Calculated properties

DFT-PBE predicts that Nb2ZrHfN4 in Pmmm (+0.75% biaxial strain in the (100) plane) has a longest Zr–X distance (X = first-shell neighbor) of 2.274 Å and an out-of-plane strain ε_⊥ for the (100) orientation of -0.730 %. DFT-PBEsol gives Ti2ZrPb3O9 in Pm (-0.5% uniaxial strain along [010]) a longest Zr–X distance (X = first-shell neighbor) of 2.106 Å and a mean ε_trans of 0.295 %.